calcium sulfate hemihydrate (Ca2(SO4)2·H2O) (C2) by r2SCAN => minimum H–O interatomic distance 0.96 Å, minimum S–O interatomic distance 1.47 Å, minimum Ca–O interatomic distance 2.34 Å
BaIn6Ga2 (P4/mmm) by r2SCAN => R at λ = 450 nm 73 %, R at λ = 550 nm 78 %, R at λ = 633 nm 76 %, R at λ = 650 nm 76 %
Mn2Pd8Te (Immm) by r2SCAN => electric field gradient (EFG) Vzz at manganese nuclei -0.83 ×10²¹ V/m², manganese electric field gradient (EFG) asymmetry parameter 0.67, magnitude of the Mn quadrupole coupling constant 6.65 MHz, highest NQR transition frequency for Mn 1.86 MHz, electric field gradient (EFG) Vzz at tellurium nuclei 10.0 ×10²¹ V/m², tellurium electric field gradient (EFG) asymmetry parameter 0.84
CaPdZnSi2 (I-4m2) by r2SCAN (remark: metallic, and in good metals electrons carry most of the heat) => κe (Wiedemann–Franz, 300 K) 65 W m⁻¹ K⁻¹, B/G 1.86, speed of sound (longitudinal) 5.79 km/s, transverse speed of sound 3.24 km/s, mean acoustic wave velocity 3.61 km/s, Debye characteristic temperature 415 K, κ_min 1.0 W m⁻¹ K⁻¹
YCuAs2 (P4/nmm) by r2SCAN => ωp 5.44 eV, root mean square (RMS) electron velocity on the Fermi surface 11.1 ×10⁵ m/s, ρλ 20.6 ×10⁻¹⁶ Ω m², lowest plasma frequency ωp 1.18 eV, highest plasma frequency ωp in any direction 6.61 eV, resistivity scaling figure of merit ρλ for the best axis 14.0 ×10⁻¹⁶ Ω m²
CoHPO3·H2O (Pca21) by r2SCAN+U+rVV10 => modulus of elasticity in shear 27.1 GPa, Young's modulus E 69.5 GPa, Poisson's ratio 0.28, ρ 2.96 g cm⁻³, hydrostatic bulk modulus 49.7 GPa, A^U 1.3
ScTaCoRu (P4mm) by r2SCAN => electric field gradient (EFG) Vzz at ruthenium nuclei 1.62 ×10²¹ V/m², ruthenium electric field gradient (EFG) asymmetry parameter 0.00, magnitude of the Ru quadrupole coupling constant 18.0 MHz, highest NQR transition frequency for Ru 5.39 MHz
CrSnF4 (I41md) by r2SCAN+U => opposite-spin valence band edge below the VBM 1.83 eV, onset of opposite-spin states above the bottom of the conduction band 0.73 eV
Ta2CAs (R3m) by r2SCAN => electric field gradient (EFG) Vzz at carbon nuclei 0.02 ×10²¹ V/m², electric field gradient (EFG) Vzz at arsenic nuclei -0.45 ×10²¹ V/m², arsenic electric field gradient (EFG) asymmetry parameter 0.00, magnitude of the As quadrupole coupling constant 3.38 MHz, highest NQR transition frequency for As 1.69 MHz
DyH2Br (R-3m) by r2SCAN+rVV10 shifted to the HSE06 gap => real part of the refractive index at 589 nm with the electric field perpendicular to c 2.50, refractive index along the c axis at 589 nm 2.24
Rb2ScNp3O12 (C2/m) by r2SCAN+U => average Bader volume of Rb 31.7 Å^3, average Bader volume of Sc 8.3 Å^3, average Bader volume of Np 13.8 Å^3, average Bader volume of O 16.9 Å^3
Cs2SrEuBi2 (P-4m2) by r2SCAN+rVV10 shifted to the HSE06 gap => real part of the refractive index at 589 nm with the electric field perpendicular to c 2.85, refractive index along the c axis at 589 nm 2.73